PBEsol+D3(BJ) gives the (0 0 1) facet of Cu$_2$S (P4$_3$2$_1$2, no. 96) (10.4 Å thin film) an EA of 3.7 eV. Measurements on Cu2S (phase not stated) find an electron affinity of 4.4 eV.
DFT (PBEsol) predicts that the (0 0 1) facet of B1 TiC (10.7 Å thin film) has a surface energy per unit area of 1.9 J m⁻². As measured, TiC (Fm-3m) has a mean surface energy of 1.19 J/m² (polycrystal).
MACE-MPA-0 (machine-learned potential) gives MnTi$_2$B$_6$ (R-3m, no. 166) an average volume per atom of 8 Å^3/atom.
B3LYP predicts that Pd at the Co position in CoVSi (F-43m, no. 216) (12.5% Pd-doped) has a theoretical energy of the lowest unoccupied state relative to the highest occupied state of 0.000 eV.